Calculated properties

Calculations on a wurtzite AlN(0001) film sandwiched between two Pt(111) electrodes under short-circuit boundary conditions (8 cation planes thick, fcc Pt strained to fit the film, abrupt single-domain model, with 2/3 N added for each outermost cation at its top interface, polarized toward the top interface, planes counted from the interface that the polarization points away from) with r2SCAN+rVV10 (remark: not checked against measurements; an electrode reconstructed) yield an average atoms-in-molecules (AIM) charge per cation in cation layer 1 of 2.40 e, an average atoms-in-molecules (AIM) charge per cation in cation layer 2 of 2.40 e, an average atoms-in-molecules (AIM) charge per cation in cation layer 3 of 2.40 e, an average atoms-in-molecules (AIM) charge per cation in cation layer 4 of 2.40 e, an average atoms-in-molecules (AIM) charge per cation in cation layer 5 of 2.40 e and an average atoms-in-molecules (AIM) charge per cation in cation layer 6 of 2.40 e.
Calculations on a shorted capacitor of polar (Pca21) ZrO2 (001) between Mo(110) electrodes (8 cation planes thick, bcc Mo strained to fit the film, abrupt single-domain model, polarization counted from cubic fluorite, with 1/2 O removed and 1/2 N added for each outermost cation at its top interface, polarized toward the top interface, planes counted from the interface that the polarization points away from) with r2SCAN+rVV10 (remark: not checked against measurements) yield an average atoms-in-molecules (AIM) charge per cation in cation layer 1 of 2.43 e, an average atoms-in-molecules (AIM) charge per cation in cation layer 2 of 2.68 e, an average atoms-in-molecules (AIM) charge per cation in cation layer 3 of 2.68 e, an average atoms-in-molecules (AIM) charge per cation in cation layer 4 of 2.68 e, an average atoms-in-molecules (AIM) charge per cation in cation layer 5 of 2.68 e and an average atoms-in-molecules (AIM) charge per cation in cation layer 6 of 2.68 e.